- Pt3PdSe8, sheet: HSE06 electron affinity (EA) 4.6 eV
- ClHOSr (space group P6_3mc), (11-20) surface, 4.1-Å-thick slab: HSE06 electron affinity (EA) 1.6 eV
- Al2AsB2P3 (space group P3m1), (11-20) surface, 5.3-Å-thick slab: r2SCAN electron affinity (EA) 4.8 eV
- ordered Mg0.2Zn0.8S0.8Te0.2 (space group R3m), (11-20) surface, 7.9-Å-thick slab: r2SCAN electron affinity (EA) 3.2 eV
- GeO, sheet: PBEsol electron affinity (EA) 3.0 eV
- ordered As2S1.5Te1.5, Se atom occupying a Te lattice site (Se_Te) (6-fold site) in a sheet, substituted fraction x = 1/6: r2SCAN+D3(BJ) (remark: doubtful) electron affinity (EA) 4.9 eV
- AuCdCs2O (space group P2_1/m), (010) surface, 4.9-Å-thick slab: HSEsol (remark: doubtful: this k-mesh is coarse for a metal) electron affinity (EA) 1.5 eV
- Hf2Mg3N6Ti (space group C2/m), (100) surface, 19.8-Å-thick slab: HSE06 electron affinity (EA) 2.5 eV
- K2NiO2 (space group I4/mmm), (110) surface, 5.5 Å film: r2SCAN electron affinity (EA) 2.3 eV
- BiBrMgS2, (100)-oriented film, thickness: approx. 13 Å, indexing: ordered cell, substitution: Sb for outermost Bi: HSE06 electron affinity (EA) 4.2 eV
- Ga2SSe2 (space group Cm), (010) surface, 7.5-Å-thick slab: HSE12s electron affinity (EA) 3.6 eV
- CuScSrTe3 (space group Cmcm), (110) surface, 8.0-Å-thick slab: PBEsol electron affinity (EA) 3.5 eV